Calculated properties

Task: estimate the r2SCAN meta-GGA result for Cl6CsInKLu (space group R3) (keeping the CsKScInCl6 lattice).
Answer: static dielectric constant 10

Task: estimate the B1WC result for Sr2SCl2 (space group R-3m) (on the lattice of Sr2SBr2).
Answer: calculated band gap 5.0 eV